Calculated properties

Compound  Symmetry  Method  Remark  Net moment [μB/atom]
Sr2Ir2Sn  C2/c, #15  r2SCAN+rVV10  -  0.0
Ni3ZnC  Pm-3m  GGA-PBEsol  -  0.0
CaLa3Ir8  R3m, #160  r²SCAN  -  0.0
CaCu3Ga2  Cmmm, #65  r²SCAN  -  0.0
ordered MoSe0.5S1.5  P3m1, #156  vdW-DF-cx  -  0.0
Nd3NSe3  Pnma, #62  HSE  4f moments left out  0.0
BaTaF7  Pa-3, #205  r2SCAN0  -  0.0
BaCaMgBi2  Cmc21, #36  r2SCAN+rVV10  -  0.0
BaDy2O4  Pnma, #62  r2SCAN0  4f moments left out  0.0
Cu3Ti-type Cu3Sn  -  r²SCAN  -  0.0
GeNb2O6  Cc, #9  r2SCAN+rVV10  -  0.0
Nb3S2  I4/mmm, #139  vdW-DF-cx  -  0.0
W2Mn3Si  P63/mmc, #194  r²SCAN  -  0.0
YWN2  P-1, #2  r²SCAN  -  0.0
MnAl2O4 spinel  Fd-3m  r2SCAN+rVV10  -  0.0
chalcopyrite MgSnAs2  -  rev-vdW-DF2  -  0.0